{"formula": "RbSeO2F", "sg": "No. 144", "case": "treated as non-magnetic", "xc": "r2SCAN meta-GGA", "volume [Å³/atom]": 18.1}
{"formula": "Ca5Ga6Te2", "sg": "No. 166", "xc": "r2SCAN meta-GGA", "density [g/cm³]": 4.35, "cohesive energy [eV/atom]": 3.43, "states at Fermi level [per eV per atom]": 0.284}